Calculated properties

We ran HSE06 on cadmium incorporated on the silicon sublattice in GeSi3 [No. 115] (ordered alloy, Wyckoff position 2g with 2 Si and 2 Ge neighbors at an average distance of 2.38 Å) and found that its minimum Cd–Si interatomic distance in charge state 0 is 2.48 Å, its Cd displacement from the ideal lattice site, charge state 0 is 0.12 Å, its minimum Cd–Si interatomic distance in charge state -1 is 2.48 Å, its Cd displacement from the ideal lattice site, charge state -1 is 0.09 Å, its minimum Cd–Si interatomic distance in charge state -2 is 2.48 Å and its Cd displacement from the ideal lattice site, charge state -2 is 0.06 Å.

When cadmium incorporated on the carbon sublattice in 3C-silicon carbide is calculated with DD-RSH-CAM, the minimum Cd–Si interatomic distance in charge state +1 is 2.35 Å, the Cd displacement from the ideal lattice site, charge state +1 is 0.31 Å, the minimum Cd–Si interatomic distance in charge state 0 is 2.31 Å and the Cd displacement from the ideal lattice site, charge state 0 is 0.08 Å.